First-principles data

ZnSnSe (space group R3m, #160); SevenNet-0 (machine-learned potential) (remark: doubtful: it relaxed to a cell whose proportions differ from the given one's by over 8%); formation energy per atom -0.06 eV per atom
Ag2HgSiS2Se2 (space group C2, #5); SCAN0; computed smallest direct gap 2.177 eV
CrRuFeGa (space group F-43m); TM; net spin moment 0.27 μB/atom
CaSn4Se5 (space group R-3m, #166), shear strain of +1.2% between the [0001] and [11-20] directions; DFT-HSE06; ⟨dNN⟩ 2.986 Å; shortest center-to-vertex distance in the Ca coordination polyhedron 2.968 Å; first-shell Ca bond distance (max.) 3.003 Å
Fe2RuNi2Cu (space group C2, #5), up-up-down magnetic order; DFT-PBEsol; ⟨dNN⟩ 2.485 Å
Rh4NiAgAl6 (space group C2/m, #12); MACE-MPA-0 (machine-learned potential); isotropic shear modulus μ (Hill approximation) 69.47 GPa; polycrystalline Young's modulus (Hill) 183.7 GPa; Poisson's ratio (Voigt–Reuss–Hill average) 0.322; longitudinal sound speed in the polycrystalline material 5.957 km s⁻¹; polycrystalline transverse sound velocity 3.052 km s⁻¹; Debye temperature from elastic wave velocities 425.0 K
KCuSe (space group P63/mmc, #194); HSE12; optical absorption threshold at 10 per micron 2.593 eV; reflectance R at λ = 589 nm 18.57 %; refractive index at 589 nm 2.461; 589 nm extinction coefficient 0.331; refractive index at 193 nm 1.773; 193 nm extinction coefficient 1.004
Al2NP (space group R3m, #160), P = 6 GPa; DFT-HSE06; computed smallest direct gap 0.332 eV
YLuN2 (space group P-3m1, #164), (0001) plane strained biaxially by +2.4%, remaining dimensions unchanged; PET-MAD-S 1.6 (machine-learned potential); strain energy per atom 18.92 meV/atom; average in-plane stress (tensile positive) 8.661 GPa
RbCaClBr2 (space group Cmcm, #63); DFT-HSE06; computed band gap 6.06 eV
NbAs2 (space group C2/m), started as C2/m; MACE-MPA-0 (machine-learned potential); bulk modulus K 141 GPa
Al6P4SbAs (space group C222, #21); DFT-PBEsol (remark: doubtful); ⟨ε∞⟩ 9.254; orientationally averaged refractive index in the long-wavelength limit 3.042
Pb3CdSe4 (space group P4/mmm, #123); MACE-MPA-0 (machine-learned potential); bulk modulus K 45 GPa
ordered Cd0.5Zn0.5SiO3 (space group P3m1, #156); RPA@r2SCAN; formation energy per atom -1.83 eV per atom
RhAgPtNiAl4 (space group Pmmm, #47); DFT-PBEsol; average volume per atom 13.7 Å³/atom
Mo4Cu3 (space group Fmmm), +2.4% uniaxial strain along [001]; PET-OMAD-S (machine-learned potential); average volume per atom 13.8 Å³/atom